AlBiFe6N2 (Fm-3m, #225)
functional: PBE
total magnetic moment per atom: 1.16 μB/atom